At the r²SCAN level, PdGe2 (palladium germanide) (Pnnm) shows a formation enthalpy of -0.2 eV/atom.
At the PBEsol level, VTi3C3N (I4132) shows a formation enthalpy of -1.1 eV/atom.
According to r²SCAN, La3Ge2Si (Cmcm) has a formation enthalpy of -0.9 eV/atom.
At the r²SCAN level, W2Ta14CsSi16N40 (Amm2) shows a formation enthalpy of -1.2 eV/atom.